Computed values

formula  space group  case  functional  remark  result
Ag2Cu3Al8  Cmmm  -  WC  -  density of states within about 0.4 eV of the Fermi level 0.267 states/eV per atom
Sc₅ZrIn₄  P4/mmm  (101) surface plane, 9.7 Å film  DFT-LDA  -  density of states within about 0.2 eV of the Fermi level 1.157 states/eV per atom
Ir₂NiO₆  P4₂/mnm  (001) surface plane, 18.5 Å film  HSE12s  -  largest spin moment on one atom 1.755 μB
ZrCrB  P4/nmm  (001) surface, 20.1 Å film  HSE  -  theoretical band gap 0.00 eV
pyrite-type palladium diselenide  -  Pb replacing Pd, 1 in 8  MVS  -  density of states within about 0.4 eV of the Fermi level 0.563 states/eV per atom
BaNiF6  -  (11-20) film, about 11 Å thick, with Cl for the outermost F  HSE  doubtful: the run may have ended in a false, metastable or unconverged electronic or spin state  work function 6.05 eV
Sc₄TeSe₃  Pm-3m  -  PET-OMat-S (machine-learned potential)  -  bulk modulus 74 GPa
Y₃Ni₆Al₂  Im-3m  Zn replacing Al, 1 in 8  r²SCAN  -  density of states within about 0.4 eV of the Fermi level 0.586 states/eV per atom